Simulation summary

Q: What does r2SCAN+rVV10 shifted to the HSE06 gap give for K2As2P (Fmmm)?
A: The refractive index at long wavelengths is 2.75, the electronic permittivity is 7.58, the refractive index at 589 nm is 2.01, the birefringence at long wavelengths is 0.960, the birefringence at 589 nm is 0.718 and the onset of direct absorption at 1 per μm is 1.21 eV.

Task: estimate the r2SCAN shifted to the HSE06 gap result for ScOF (scandium oxyfluoride) (Fddd).
Answer: refractive index at long wavelengths 1.80, electronic permittivity 3.25, refractive index at 589 nm 1.83, birefringence at long wavelengths 0.054, birefringence at 589 nm 0.057 and Abbe number 49

Task: estimate the r2SCAN+rVV10 shifted to the HSE06 gap result for BiNa2CsCl6 (R3).
Answer: refractive index at long wavelengths 1.79, electronic permittivity 3.22, refractive index at 589 nm 1.84, birefringence at long wavelengths 0.008, birefringence at 589 nm 0.010 and Abbe number 24

Q: What does r2SCAN shifted to the HSE06 gap give for K3SeO4F (I4/mcm)?
A: The refractive index at long wavelengths is 1.56, the electronic permittivity is 2.44, the refractive index at 589 nm is 1.57, the birefringence at long wavelengths is 0.012, the birefringence at 589 nm is 0.012 and the Abbe number is 65.

Q: What does r2SCAN shifted to the HSE06 gap give for Mg6Pb2Ge (Immm)?
A: The refractive index at long wavelengths is 4.08, the electronic permittivity is 16.7, the refractive index at 589 nm is 5.16, the birefringence at long wavelengths is 0.021, the birefringence at 589 nm is 0.147 and the onset of direct absorption at 1 per μm is 1.17 eV.

Task: estimate the r2SCAN+rVV10 shifted to the HSE06 gap result for PdGeS3 (Cmc21).
Answer: refractive index at long wavelengths 2.81, electronic permittivity 7.90, refractive index at 589 nm 3.48, birefringence at long wavelengths 0.368, birefringence at 589 nm 0.704 and onset of direct absorption at 1 per μm 2.15 eV

Q: What does r2SCAN+rVV10 shifted to the HSE06 gap give for UAc2Rb2Se6 (C2/m)?
A: The refractive index at long wavelengths is 2.06, the electronic permittivity is 4.24, the refractive index at 589 nm is 2.13, the birefringence at long wavelengths is 0.138, the birefringence at 589 nm is 0.167 and the onset of direct absorption at 1 per μm is 2.83 eV.

Q: What does r2SCAN shifted to the HSE06 gap + SOC give for BiLiOS (Pca21)?
A: The refractive index at long wavelengths is 3.81, the electronic permittivity is 14.5, the refractive index at 589 nm is 4.30, the birefringence at long wavelengths is 2.017, the birefringence at 589 nm is 2.497 and the onset of direct absorption at 1 per μm is 0.83 eV.

Task: estimate the r2SCAN shifted to the HSE06 gap result for troilite iron(II) sulfide.
Answer: refractive index at long wavelengths 3.43, electronic permittivity 11.8, refractive index at 589 nm 4.18, birefringence at long wavelengths 0.039, birefringence at 589 nm 0.146 and onset of direct absorption at 1 per μm 2.36 eV

Task: estimate the r2SCAN shifted to the HSE06 gap result for Ti3W2O12 (Pbcn).
Answer: refractive index at long wavelengths 2.06, electronic permittivity 4.22, refractive index at 589 nm 2.14, birefringence at long wavelengths 0.019, birefringence at 589 nm 0.024 and Abbe number 16

Task: estimate the r2SCAN+rVV10 shifted to the HSE06 gap result for NpRb2I2Br4 (C2/m).
Answer: refractive index at long wavelengths 1.86, electronic permittivity 3.47, refractive index at 589 nm 1.92, birefringence at long wavelengths 0.067, birefringence at 589 nm 0.092 and Abbe number 16

Q: What does r2SCAN+rVV10 shifted to the HSE06 gap give for OsI2F2 (Cmmm)?
A: The refractive index at long wavelengths is 2.53, the electronic permittivity is 6.39, the refractive index at 589 nm is 2.98, the birefringence at long wavelengths is 0.677, the birefringence at 589 nm is 0.987 and the onset of direct absorption at 1 per μm is 1.69 eV.

Q: What does r2SCAN shifted to the HSE06 gap give for BaSiB2Se6 (P1)?
A: The refractive index at long wavelengths is 2.53, the electronic permittivity is 6.39, the refractive index at 589 nm is 2.67, the birefringence at long wavelengths is 0.074, the birefringence at 589 nm is 0.098 and the Abbe number is 14.

Q: What does r2SCAN+rVV10 shifted to the HSE06 gap give for AcNaOBr2 (P4/nmm)?
A: The refractive index at long wavelengths is 1.85, the electronic permittivity is 3.44, the refractive index at 589 nm is 1.89, the birefringence at long wavelengths is 0.026, the birefringence at 589 nm is 0.026 and the Abbe number is 39.

Q: What does r2SCAN+rVV10 shifted to the HSE06 gap give for CdYRbCl6 (P-31c)?
A: The refractive index at long wavelengths is 1.67, the electronic permittivity is 2.78, the refractive index at 589 nm is 1.69, the birefringence at long wavelengths is 0.014, the birefringence at 589 nm is 0.016 and the Abbe number is 40.

Q: What does r2SCAN shifted to the HSE06 gap + SOC give for Sr2BiH (P4/nmm)?
A: The refractive index at long wavelengths is 2.94, the electronic permittivity is 8.65, the refractive index at 589 nm is 3.80, the birefringence at long wavelengths is 0.041, the birefringence at 589 nm is 0.071 and the onset of direct absorption at 1 per μm is 1.25 eV.

Task: estimate the r2SCAN+rVV10 shifted to the HSE06 gap result for TiS2 (P63/mmc).
Answer: refractive index at long wavelengths 3.54, electronic permittivity 12.6, refractive index at 589 nm 3.91, birefringence at long wavelengths 0.935, birefringence at 589 nm 0.989 and onset of direct absorption at 1 per μm 1.15 eV
In the lab, TiS2 (P-3m1) shows a refractive index of 3.79 (at 589 nm, only one index listed) and an electronic permittivity of 13.7 (in the basal plane, infrared reflectivity).

Q: What does r2SCAN shifted to the HSE06 gap + SOC give for TlCaTeBr (R3m)?
A: The refractive index at long wavelengths is 2.44, the electronic permittivity is 5.97, the refractive index at 589 nm is 2.69, the birefringence at long wavelengths is 0.013, the birefringence at 589 nm is 0.016 and the onset of direct absorption at 1 per μm is 2.80 eV.

Q: What does r2SCAN shifted to the HSE06 gap give for VBiAgO5 (P-1)?
A: The refractive index at long wavelengths is 2.53, the electronic permittivity is 6.43, the refractive index at 589 nm is 3.91, the birefringence at long wavelengths is 0.887, the birefringence at 589 nm is 2.717 and the onset of direct absorption at 1 per μm is 1.93 eV.

Task: estimate the r2SCAN shifted to the HSE06 gap result for ZrLi4S4 (C2/m).
Answer: refractive index at long wavelengths 2.28, electronic permittivity 5.21, refractive index at 589 nm 2.54, birefringence at long wavelengths 0.120, birefringence at 589 nm 0.349 and onset of direct absorption at 1 per μm 2.15 eV

Q: What does r2SCAN shifted to the HSE06 gap give for lammerite-beta (Cu3(AsO4)2) (P21/c)?
A: The refractive index at long wavelengths is 1.91, the electronic permittivity is 3.67, the refractive index at 589 nm is 1.97, the birefringence at long wavelengths is 0.084, the birefringence at 589 nm is 0.094 and the Abbe number is 21.
Experiment gives Cu3(AsO4)2 (lammerite, P21/c) a refractive index of 1.9 (at 589 nm).

Task: estimate the r2SCAN+U shifted to the HSE06 gap result for InFeRbF6 (C2).
Answer: refractive index at long wavelengths 1.43, electronic permittivity 2.04, refractive index at 589 nm 1.44, birefringence at long wavelengths 0.016, birefringence at 589 nm 0.018 and Abbe number 62

Task: estimate the r2SCAN shifted to the HSE06 gap result for PaNS (P4/nmm).
Answer: refractive index at long wavelengths 3.52, electronic permittivity 12.4, refractive index at 589 nm 4.11, birefringence at long wavelengths 0.216, birefringence at 589 nm 0.145 and onset of direct absorption at 1 per μm 1.32 eV

Q: What does r2SCAN+U shifted to the HSE06 gap give for RbCdMoF6 (Imma)?
A: The refractive index at long wavelengths is 1.49, the electronic permittivity is 2.23, the refractive index at 589 nm is 1.51, the birefringence at long wavelengths is 0.011, the birefringence at 589 nm is 0.011 and the Abbe number is 53.

Task: estimate the r2SCAN shifted to the HSE06 gap result for Na2ZnB2O5 (C2/c).
Answer: refractive index at long wavelengths 1.55, electronic permittivity 2.39, refractive index at 589 nm 1.56, birefringence at long wavelengths 0.074, birefringence at 589 nm 0.077 and Abbe number 60

Task: estimate the r2SCAN+U shifted to the HSE06 gap result for Ca6AlCr3Si6O24 (C2/c).
Answer: refractive index at long wavelengths 1.78, electronic permittivity 3.16, refractive index at 589 nm 1.80, birefringence at long wavelengths 0.006, birefringence at 589 nm 0.007 and Abbe number 57

Q: What does r2SCAN shifted to the HSE06 gap give for Cu2SrGeS4 (P3221)?
A: The refractive index at long wavelengths is 2.52, the electronic permittivity is 6.35, the refractive index at 589 nm is 2.74, the birefringence at long wavelengths is 0.010, the birefringence at 589 nm is 0.031 and the onset of direct absorption at 1 per μm is 2.49 eV.

Q: What does r2SCAN+rVV10 shifted to the HSE06 gap give for C6H18I2N2 (P21/c)?
A: The refractive index at long wavelengths is 1.71, the electronic permittivity is 2.93, the refractive index at 589 nm is 1.74, the birefringence at long wavelengths is 0.035, the birefringence at 589 nm is 0.040 and the Abbe number is 34.

Q: What does r2SCAN shifted to the HSE06 gap give for ZrTlS2F (P21/m)?
A: The refractive index at long wavelengths is 2.47, the electronic permittivity is 6.10, the refractive index at 589 nm is 2.73, the birefringence at long wavelengths is 0.452, the birefringence at 589 nm is 0.679 and the onset of direct absorption at 1 per μm is 2.33 eV.

Task: estimate the r2SCAN shifted to the HSE06 gap result for Ba2InRuO6 (Fm-3m).
Answer: refractive index at long wavelengths 2.29, electronic permittivity 5.25, refractive index at 589 nm 2.43, onset of direct absorption at 1 per μm 2.95 eV, calculated onset above band gap 0.38 eV and onset of direct absorption at 10 per μm 3.07 eV

Q: What does r2SCAN shifted to the HSE06 gap give for kröhnkite-type Na2Cd(SO4)2·2H2O?
A: The refractive index at long wavelengths is 1.57, the electronic permittivity is 2.48, the refractive index at 589 nm is 1.58, the birefringence at long wavelengths is 0.030, the birefringence at 589 nm is 0.030 and the Abbe number is 77.

Q: What does r2SCAN+rVV10 shifted to the HSE06 gap give for CdCa2Br6 (C2/m)?
A: The refractive index at long wavelengths is 1.85, the electronic permittivity is 3.41, the refractive index at 589 nm is 1.89, the birefringence at long wavelengths is 0.034, the birefringence at 589 nm is 0.037 and the Abbe number is 30.